First-principles data

Q: What does r2SCAN meta-GGA give for orthorhombic CrCo<sub>2</sub>Ni<sub>6</sub> [Fmmm]?
A: The resistivity × MFP, worst axis is 11.7 ×10⁻¹⁶ Ω m² and the spin polarization of the current is 20 %.

Q: What does r2SCAN meta-GGA give for tetragonal ScZrPdIn [P4mm]?
A: The zz component of the Sc electric-field-gradient tensor in its principal axis system is 0.11 ×10²¹ V/m², the EFG asymmetry (Sc) is 0.00, the absolute value of eQV_zz/h at the scandium nucleus is 0.574 MHz, the highest NQR transition frequency for Sc is 0.123 MHz, the zz component of the Zr electric-field-gradient tensor in its principal axis system is 1.26 ×10²¹ V/m² and the EFG asymmetry (Zr) is 0.00.

Q: What does r2SCAN meta-GGA give for monoclinic NaLiScF<sub>5</sub> [C2/c]?
A: The zz component of the Na electric-field-gradient tensor in its principal axis system is 1.53 ×10²¹ V/m², the EFG asymmetry (Na) is 0.49, the absolute value of eQV_zz/h at the sodium nucleus is 3.85 MHz, the highest NQR transition frequency for Na is 2.00 MHz, the zz component of the Li electric-field-gradient tensor in its principal axis system is 0.056 ×10²¹ V/m² and the EFG asymmetry (Li) is 0.36.

Q: What does r2SCAN meta-GGA give for cubic Sr<sub>2</sub>Ca<sub>6</sub>RhAg [Fm-3m]?
A: The ε<sub>2</sub> at 0.5 eV excluding the intraband (Drude) term is 38, the ε<sub>2</sub> at 0.75 eV excluding the intraband (Drude) term is 28, the ε<sub>2</sub> at 1 eV excluding the intraband (Drude) term is 28, the ε<sub>2</sub> at 1.25 eV excluding the intraband (Drude) term is 22, the ε<sub>2</sub> at 1.5 eV excluding the intraband (Drude) term is 12 and the ε<sub>2</sub> at 2 eV excluding the intraband (Drude) term is 7.4.

Q: What does r2SCAN meta-GGA give for hexagonal LaPd<sub>6</sub>Ga<sub>4</sub> [P-6m2]?
A: The single-crystal elastic constant C11 is 192 GPa, the single-crystal elastic constant C12 is 114 GPa, the single-crystal elastic constant C13 is 115 GPa, the single-crystal elastic constant C33 is 181 GPa and the single-crystal elastic constant C44 is 50.0 GPa.

Q: What does r2SCAN+rVV10 give for rhombohedral RbAg<sub>2</sub>BiCl<sub>6</sub> [R3]?
A: The zz component of the Rb electric-field-gradient tensor in its principal axis system is 2.65 ×10²¹ V/m², the EFG asymmetry (Rb) is 0.00, the absolute value of eQV_zz/h at the rubidium nucleus is 8.57 MHz, the highest NQR transition frequency for Rb is 4.28 MHz, the zz component of the Bi electric-field-gradient tensor in its principal axis system is -4.12 ×10²¹ V/m² and the EFG asymmetry (Bi) is 0.00.

Task: estimate the r2SCAN+rVV10 result for trigonal CrV<sub>2</sub>Se<sub>4</sub>S<sub>2</sub> [P3m1].
Answer: D<sub>calc</sub> 4.88 g/cm3

Task: estimate the r2SCAN meta-GGA result for tetragonal EuCu<sub>6</sub>P<sub>2</sub> [P4/mmm].
Answer: unscreened Drude ħω_p 4.59 eV, lowest volume plasmon energy E<sub>p</sub> 15.44 eV, LSPR quality factor −ε′/ε″ (λ = 633 nm) 0.27, absorptance averaged over the solar spectrum in the opaque limit 42 %, light transmittance τ<sub>v</sub> of a 10 nm layer 38 % and width of the photon-energy range with hyperbolic dispersion 0.00 eV

Q: What does r2SCAN meta-GGA give for orthorhombic NdIrIn<sub>2</sub> [Cmcm]?
A: The real part of the dielectric constant at a wavelength of 633 nm is 3.6 and the imaginary part of the dielectric constant at a wavelength of 633 nm is 20.

Task: estimate the r2SCAN meta-GGA result for monoclinic Ag<sub>3</sub>Pd<sub>3</sub>IrO<sub>8</sub> [C2/m].
Answer: DOS at E<sub>F</sub> 0.21 per eV per atom

Q: What does r2SCAN+rVV10 give for tetragonal CaSbSe<sub>2</sub>F [P4/nmm]?
A: The formation energy from the elements is -1.88 eV/atom.

Task: estimate the r2SCAN meta-GGA result for orthorhombic ScNi<sub>4</sub>Si [Cmmm].
Answer: Sc 3d orbital occupancy per atom 1.8, occupied Sc 3d band centre relative to E<sub>F</sub> -2.47 eV, Ni 3d orbital occupancy per atom 8.9, occupied Ni 3d band centre relative to E<sub>F</sub> -2.16 eV, Si 3p orbital occupancy per atom 3.2 and occupied Si 3p band centre relative to E<sub>F</sub> -4.61 eV

Q: What does r2SCAN+rVV10 give for triclinic GaH<sub>4</sub>Br [P1]?
A: The formation energy from the elements is -0.12 eV/atom.

Task: estimate the r2SCAN meta-GGA result for orthorhombic LaPdIn<sub>2</sub> [Cmcm] (remark: metallic, and in good metals electrons carry most of the heat).
Answer: electronic thermal conductivity from the Wiedemann–Franz law at 300 K 9.4 W/m-K, Pugh's ratio B/G 3.11, longitudinal wave speed c<sub>L</sub> 3.65 km s⁻¹, sound velocity v<sub>T</sub> (shear mode) 1.73 km s⁻¹, average speed of sound 1.95 km s⁻¹, Debye characteristic temperature 202 K and glass limit of κ<sub>lat</sub> 0.48 W/m-K

Q: What does r2SCAN with spin–orbit coupling give for monoclinic Tl<sub>2</sub>InP<sub>2</sub>S<sub>7</sub> [C2/m]?
A: The VB spin splitting is 0.00 meV, the spin-splitting parameter α of the valence band is 0.00 eV Å, the energy separation of the spin-split conduction bands is 0.00 meV and the spin-splitting strength α in the conduction band is 0.00 eV Å.

Task: estimate the r2SCAN+rVV10 shifted to the HSE06 gap result for C15H12N4OS [P-1].
Answer: static refractive index n(0) 1.92, ion-clamped dielectric constant 3.69, refractive index at 589 nm 2.00, static electronic birefringence 0.580, birefringence at a wavelength of 589 nm 0.679 and Abbe number 15

Task: estimate the r2SCAN meta-GGA result for orthorhombic SrMgAl<sub>2</sub> [Cmcm].
Answer: Al 3p orbital occupancy per atom 2.9 and occupied Al 3p band centre relative to E<sub>F</sub> -2.14 eV

Q: What does r2SCAN meta-GGA give for hexagonal Ca<sub>2</sub>Pd<sub>6</sub>As<sub>3</sub> [P-62m]?
A: The real part of the dielectric constant at a wavelength of 633 nm is 1.2 and the imaginary part of the dielectric constant at a wavelength of 633 nm is 17.

Q: What does r2SCAN meta-GGA give for rhombohedral AgNbO<sub>3</sub> (silver niobate) [R3c]?
A: The minimum Nb–O interatomic distance is 1.89 Å and the minimum Ag–O interatomic distance is 2.42 Å.

Task: estimate the r2SCAN meta-GGA result for rhombohedral Pd<sub>2</sub>Zn<sub>3</sub> [R-3m].
Answer: ε<sub>2</sub> at 0.5 eV excluding the intraband (Drude) term 31, ε<sub>2</sub> at 0.75 eV excluding the intraband (Drude) term 42, ε<sub>2</sub> at 1 eV excluding the intraband (Drude) term 32, ε<sub>2</sub> at 1.25 eV excluding the intraband (Drude) term 25, ε<sub>2</sub> at 1.5 eV excluding the intraband (Drude) term 19 and ε<sub>2</sub> at 2 eV excluding the intraband (Drude) term 13

Task: estimate the r2SCAN meta-GGA result for tetragonal Sr<sub>2</sub>Cu<sub>4</sub>GeP<sub>3</sub> [P-4m2].
Answer: mean ε2 over 800–2500 nm (interband only, no Drude term) 28

Task: estimate the r2SCAN meta-GGA result for tetragonal Ti<sub>2</sub>Bi [I4/mmm].
Answer: Ti 3d orbital occupancy per atom 2.9, occupied Ti 3d band centre relative to E<sub>F</sub> -1.49 eV, Bi 6s orbital occupancy per atom 1.7, occupied Bi 6s band centre relative to E<sub>F</sub> -11.54 eV, Bi 6p orbital occupancy per atom 3.9 and occupied Bi 6p band centre relative to E<sub>F</sub> -3.24 eV

Q: What does r2SCAN+U+rVV10 give for I6KRb2V [R-3]?
A: The Rb 4p orbital occupancy per atom is 6.0, the rubidium 4p band centre (filled states only, valence band top at zero) is -10.00 eV, the K 3p orbital occupancy per atom is 6.0, the potassium 3p band centre (filled states only, valence band top at zero) is -12.93 eV, the V 3d orbital occupancy per atom is 3.5 and the vanadium 3d band centre (filled states only, valence band top at zero) is -1.58 eV.

Task: estimate the r2SCAN+rVV10 result for monoclinic Rb<sub>5</sub>NpS<sub>6</sub> [C2/m].
Answer: formation energy from the elements -1.30 eV/atom